1. clean (100) surface of TiN, surface Ti atom (bonded to 5 N, and to Si of the adsorbate; level with the adsorbate-free surface's top heavy atom) beside reacted SiMe2Cl2 (split into C2H6ClSi (on Ti) and Cl (on Ti)), adsorbed at a surface density of 0.86 × 10¹⁴ per cm²: r²SCAN ΔSCF on r²SCAN+rVV10 geometries (remark: its lab check passed, but had no case like this; its calibration, in a metal, may not carry over; other products may be lower) E_B(Ti 2p3/2) (E_F = 0, calibrated to one experimental line) 454.79 eV
2. anatase TiO2(001) hydroxylated to 4.7 terminal OH groups/nm², Ti atom (in HI2OTi; bonded to O and 2 I, and to 2 O of the surface) of the adsorbed product of the step O-TiI3* + H2O → O-TiI2(OH)* + HI (earlier: TiI4 binds at O-H and loses I as HI), adsorbed at a surface density of 0.78 × 10¹⁴ per cm²: PBEsol ΔSCF on r²SCAN+rVV10 geometries (remark: its lab check passed, but had no case like this; the real surface's full reconstruction is left out; its calibration, in a metal, may not carry over; the product may have lower forms; less sure for a transition metal in a compound) E_B(Ti 2p3/2) (adsorbate-free surface E_vac = 0, calibrated to one experimental line) 462.29 eV